Simulation summary

crystal	system	functional	remark	result
V_O + S near the interface of a-SiO$_2$ on a-InGaZnO$_4$ (model 2)	1.3 Å into the amorphous InGaZnO4 from interface 2	HSE06	one site in one model; a lower structure may be missing; not checked against measurements	binding energy E$_b$ referenced to an isolated S atom, positive for a bound state, for the Fermi level at the conduction band minimum of amorphous InGaZnO$_4$ 3.94 eV
V_O with added S near the a-Al$_2$O$_3$/a-InGaZnO$_4$ interface	0.2 Å into the amorphous InGaZnO4 from interface 1	r²SCAN	one site in one model; a lower structure may be missing; includes a wider rearrangement of the stack; not checked against measurements	binding energy of S relative to a free S atom (positive if bound), Fermi level at the VBM of amorphous InGaZnO$_4$ 4.94 eV; binding energy of S relative to a free S atom (positive if bound), Fermi level at midgap of amorphous InGaZnO$_4$ 3.43 eV